Calculated properties

Calculations on SiAsS in P-1, no. 2 with HSE03 yield an effective mass of electrons of 0.52 m₀.

Calculations on CoPt(101) surface in I41/amd, no. 141 (10.0 Å film) with DFT (PBEsol) yield an electron work function of 5.02 eV.